Simulation summary

When an O atom (bonded to 1 In and 2 Ga; 3.21 Å from the defect) at an O vacancy holding two H (charge 0; as two H on metals; the missing O was bonded to 2 In, 1 Ga and 1 Zn; nearest metals Ga at 1.8 Å, In at 2.2 Å, In at 2.3 Å, Zn at 2.3 Å and In at 3.6 Å) in amorphous InGaZnO4 (cooled at 270 K/ps) is calculated with HSE06 on r2SCAN geometries (remark: such values missed their lab check; a learned potential made the glass), the electric quadrupole coupling constant C_Q of the O-17 nucleus is 4.69 MHz.